First-principles data

We ran ωB97X on monoclinic MgZnGe4O10 (C2) and found that its calculated band gap is 9.3 eV. When a (10-10) slab of hexagonal Fe6Ge2P (P-62m) (d_slab = 10.9 Å) is calculated with HSE06, the calculated band gap is 0.0 eV. When Ag2Zn8Ga (C2/m) is calculated with HISS, the calculated band gap is 0.0 eV. Measurements on bulk MoRh (phase not stated) find a band gap of 0 eV (a metal, no gap). We ran HSE06 on a (001) slab of B19 MoRh (Pmma) (d_slab = 19.1 Å) and found that its calculated band gap is 0.0 eV. When trigonal Co5Pd3 (P3m1) is calculated with r2SCAN, the calculated band gap is 0.0 eV. We ran N12-SX on monoclinic Tl2HfBr2I4 (C2/m) and found that its calculated band gap is 3.1 eV. When a (100) slab of orthorhombic Sr2IrO3 (Immm) (d_slab = 5.5 Å) is calculated with BEEF-vdW, the calculated band gap is 0.0 eV. When a two-dimensional structure of monoclinic ordered Hf0.5Ti0.5S2 (C2/m) (3-layer) is calculated with HISS, the calculated band gap is 1.6 eV. We ran HSE06 on orthorhombic NaLiH2Se2 (Pnn2) and found that its calculated band gap is 3.8 eV. When rhombohedral LaH2Cl (R-3m) is calculated with HISS, the calculated band gap is 3.6 eV. We ran HISS on trigonal SrFeO6I (P312) (remark: not the ground state) and found that its calculated band gap is 4.1 eV. We ran SCAN0 on trigonal LiCaInF6 (P3) and found that its calculated band gap is 8.0 eV. We ran HSE06 on a (10-10) slab of trigonal Pb5CdS6 (P-3m1) (d_slab = 3.6 Å) and found that its calculated band gap is 1.5 eV. When a (10-10) slab of rhombohedral cadmium cyanamide (CdCN2) (R-3m) (d_slab = 5.1 Å) is calculated with PBEsol, the calculated band gap is 0.0 eV. When a (100) slab of TaGa2Al (~11 Å thick ({110} of the parent tetragonal lattice), outermost Al replaced by Sn) is calculated with N12, the calculated band gap is 0.0 eV. We ran TASK on a sheet of Li2PdBr6 (P-31m) (4 layers) and found that its calculated band gap is 1.6 eV.